PET-OMat-S (machine-learned potential) run on Ti2WMoC3 (space group P1), Sc substituting for Ti (site 2 of 2), 1 in 8 finished: substitution energy = 0.5 eV